rev-vdW-DF2 run on C(CH₃)CH₂CH₂CHCH ring adsorbed on Ir(211) finished: minimum adsorbate–surface C–Ir distance = 2.11 Å, longest C–C bond in the adsorbed species = 1.55 Å